compound & case & theory & remark & result \\
\hline
underdense amorphous InGaZnO4 of density 5.24 g/cm³ & O atom (bonded to 1 In, 1 Ga and 1 Zn; 3.73 Å from the defect) at an O vacancy (charge +2; the missing O was bonded to 2 Ga and 1 Zn; nearest metals Ga at 2.2 Å, Zn at 2.3 Å, Ga at 2.6 Å, Zn at 3.0 Å and Ga at 3.3 Å) & HSE06 on r²SCAN geometries & such values missed their lab check; a learned potential made the glass; the structure isn't a minimum in HSE06; includes a lasting rearrangement of the glass & nuclear quadrupole coupling constant C_Q of ¹⁷O 5.66 MHz \\
methylated amorphous SiO2 with 2.8 × 10¹⁴ Si-CH3/cm² and 1.4 × 10¹⁴ OH/cm² (SiOCH model) & reaction Ru(tmm)(CO)3 → Ru(tmm)(CO)2* + CO (Ru(tmm)(CO)3 = tricarbonyl(trimethylenemethane)ruthenium) at a full inhibitor layer of butyl(dimethylamino)dimethylsilane (bound by SiMe2(nBu)(NMe2) + H* → SiC6H15* + C2H7N; 0.7 per nm²), lateral cell area 1.45 nm², under 10 Pa of gas & transition-state theory on HSE06-D3(BJ)//r²SCAN+rVV10 & not checked against measurements; from a constrained structure, not a true saddle; one patch of a glass that a learned potential made; the slab may have a lower form; with estimated vibrations & log10 of the net rate per site in s⁻¹ at 150 °C, for this reaction in the absence of competing ones -17.9; log10 of the net rate per site in s⁻¹ at 250 °C, for this reaction in the absence of competing ones -14.5; log10 of the net rate per site in s⁻¹ at 350 °C, for this reaction in the absence of competing ones -12.2 \\